{"compound": "ordered inverse spinel zinc orthostannate", "space_group": "P4122, tetragonal", "system": "Ba at the Sn position", "method": "r2SCAN with HSE06 band edges", "remark": "a further charge may be stable", "lowest stable defect charge state [e]": -2}
{"compound": "tetragonal C1 N1 Ti2", "space_group": "I41/amd, tetragonal", "system": "Cl at a vacancy trap on the N sublattice, Cl environment Ti_6C_8N_4", "method": "RPBE on rescaled r2SCAN geometries", "remark": "not checked against measurements; the lowest interstitial has a host atom off its site, which may take a high barrier to reach; in the undisturbed crystal it would dissolve less, bind to vacancies much more strongly and perhaps move faster; the small cell strains the interstitial, raising its energy", "interstitial Cl–vacancy binding energy without zero-point correction (positive = attractive) [eV]": 5.30, "vacancy trap binding energy for the chlorine interstitial (attraction positive, r2SCAN ZPVE included) [eV]": 5.30}
{"compound": "Pt-site vacancy on the Si-terminated (110) surface of I4/mmm Pt2Si", "system": "most stable termination, unreconstructed", "method": "RPBE + transition-state theory with r2SCAN vibrations", "remark": "the same calculation in r2SCAN missed its lab check on pure metals' adatoms; may not be converged with the cell's size", "log10 of the single-defect diffusivity transverse to [-110] in cm² s⁻¹ at 300 °C": -11.5, "log10 of the surface-layer thickness–diffusivity product for mass transport (δD, cm^3 s^-1), 100 °C, across [-110], at exact stoichiometry": -30.8, "log10 of the surface-layer thickness–diffusivity product for mass transport (δD, cm^3 s^-1), 300 °C, across [-110], at exact stoichiometry": -23.6, "log10 of the surface-layer thickness–diffusivity product for mass transport (δD, cm^3 s^-1), 400 °C, across [-110], at exact stoichiometry": -21.6}
{"compound": "diamond cubic silicon", "space_group": "Fd-3m, cubic", "system": "Se–Sb complex (Se_Si–Sb_Si), charge 0, spin 1/2, about C3v symmetry, nucleus: Si with 4 Si at 2.36 Å, 4.46 Å from the atom with the most spin, mean of 3 alike", "method": "DD-PBE0 on HSE06 geometries", "remark": "probably depends on the cell's size; the isotropic part lacks core polarization", "isotropic hyperfine constant a(²⁹Si) [MHz]": -15.2, "anisotropic part b of the silicon-29 hyperfine interaction (where A∥ = a + 2b) [MHz]": 0.08}
{"compound": "interstitial hydrogen in low-density amorphous InGaZnO4 (5.53 g/cm³)", "system": "structure 2, 168 atoms per cell", "method": "HSE06 (relaxed in HSE06) + transition-state theory with r2SCAN prefactors", "remark": "a learned potential made the glass; the activation energy is too high, to judge by measurements", "base-10 logarithm of the defect diffusivity in cm²/s at 100 °C in the +1 charge state": -18.3, "base-10 logarithm of the defect diffusivity in cm²/s at 200 °C in the +1 charge state": -14.9}
{"compound": "I* on Ni/Si-terminated NiSi(111) bearing 7.8 Ni* per nm²", "system": "slab area 1.16 × 10⁻¹⁴ cm² per cell", "method": "RPBE//rev-vdW-DF2", "remark": "the same calculation in rev-vdW-DF2 missed its lab check on clean surfaces", "chemisorption or physisorption energy (negative if bound) [eV]": -2.79, "ΔE_ads relative to the clean surface (positive = weaker adsorption) [eV]": -0.46}
{"compound": "YF3(010) with an extra YF3 formula unit", "system": "reaction YCl2* + F* + SiCl4(g) → YCl3* + SiFCl3(g) at the added Y atom (originally bonded to 6 F), periodic surface cell, 1.66 nm² in area", "method": "rev-vdW-DF2//r2SCAN+rVV10", "remark": "not checked against measurements; a state may be metastable", "ΔE of ligand uptake [eV]": -0.18}
{"compound": "diamond(111) covered with H", "system": "neutral Si atom on C's site, slab model with a 0.88 nm² lateral cell", "method": "r2SCAN+rVV10", "Bader charge of Si in the topmost layer [e]": 2.95, "QTAIM charge of the Si atom in the second atomic layer [e]": 3.03, "q_Bader(Si), third atomic layer [e]": 3.05, "Bader charge of Si in layer 4 [e]": 3.07, "Bader charge of the Si atom (in the eighth atomic layer) [e]": 3.07}
{"compound": "the gas-phase abstraction Al(N(CH3)2)3 + CH3 → Al(CH3NCH2)(N(CH3)2)2 + CH4", "method": "PW6B95-D3(BJ)//ωB97X-D3(BJ)", "remark": "the same calculation in ωB97M-V missed its lab check on activation energies", "activation enthalpy ΔH‡ at 298 K for the doublet pathway from isolated reactants [kJ/mol]": 21.9}
{"compound": "rutile GeO2 (P42/mnm) with Cl at 2.08% of the O positions and a dopant density of 1.5 × 10²¹ /cm³", "system": "neutral dopants in a periodic supercell, undoped r2SCAN lattice parameters, without SOC", "method": "TASK on r2SCAN geometries", "remark": "not checked against measurements", "Fermi energy measured from the bottom of the conduction band for rigid filling of the undoped host bands with as many electrons [eV]": 1.215, "Fermi-level DOS of the undoped crystal in the rigid-band approximation (RBA) at the same electron density n [per eV per cm³]": 2.4e+21}
{"compound": "cubic ordered Mg0.25Zn0.75Se", "space_group": "P-43m, cubic", "system": "interstitial Ag atom, chemically ordered alloy", "method": "DD-RSH-CAM", "d_min(Ag–Se), q = +1 [Å]": 2.61}
{"compound": "HfF4(100) with one added HfF4 unit", "system": "reaction Hf* + 4 F* + 2 CO(g) → HfF4(CO)2(g) at the added Hf atom (originally bonded to 6 F), 1.52 nm² cell", "method": "rev-vdW-DF2//r2SCAN+rVV10", "remark": "not checked against measurements", "overall reaction energy per removed atom [eV]": 0.89}
{"compound": "single Fe adatom on the Ir(100) surface", "method": "transition-state theory on RPBE with r2SCAN+rVV10's prefactor", "remark": "the same calculation in r2SCAN+rVV10 missed its lab check on barriers", "hopping rate per path in the easiest direction at 25 °C [s⁻¹]": 0.0011, "hopping rate per path in the easiest direction at 100 °C [s⁻¹]": 1.5, "hopping rate per path in the easiest direction at 250 °C [s⁻¹]": 5500, "hopping rate per path in the easiest direction at 400 °C [s⁻¹]": 530000}
{"compound": "a-InZnO (In:Zn = 2:1)", "system": "O atom (neighbours In at 2.10 Å (which has 5 O), In at 2.12 Å (4 O), Zn at 2.18 Å (4 O), In at 2.27 Å (5 O); 2.89 Å from the defect) at an O vacancy (charge 0; the missing O was bonded to 3 In and 1 Zn; nearest metals In at 1.2 Å, In at 2.2 Å, In at 2.4 Å, Zn at 2.6 Å and In at 3.6 Å)", "method": "r2SCAN", "remark": "not checked against measurements; a learned potential made the glass; it may ionize in a larger cell; with the core hole its sign may differ", "initial-state O 1s binding energy relative to the average for oxygen in the defect-free film [eV]": 0.59, "initial-state O 1s core-level binding energy shift relative to the same atom in the defect-free structure [eV]": 0.58}
{"compound": "Rh(111) (clean)", "system": "band of the antisymmetric C-H stretch of CH3 bonded to C (mixed with the symmetric C-H stretch of CH2 bonded to C and Rh; the 2nd highest in wavenumber of 3 such; one mode per cell) at the reacting site after the step ZnEt2 → ZnEt* + Et*, computational cell 1.0 nm² in area", "method": "rev-vdW-DF2", "remark": "not checked against measurements; the product may have lower forms", "absolute IR intensity A per cell (E-field perpendicular to the surface) [km/mol]": 5.9}
{"compound": "amorphous 1:3:2 indium-gallium-zinc oxide", "system": "O atom (bonded to 2 Ga and 2 Zn; 3.51 Å from the defect) at interstitial H (charge -1; as a hydroxyl; nearest metals Ga at 2.4 Å, Zn at 2.5 Å, In at 2.6 Å, Zn at 2.8 Å and Zn at 2.8 Å)", "method": "LAK on r2SCAN geometries", "remark": "such values missed their lab check; a learned potential made the glass; metals trap two of the electrons, and in HSE06 such forms are almost never as stable as charge +1", "C_Q(¹⁷O) [MHz]": 1.89}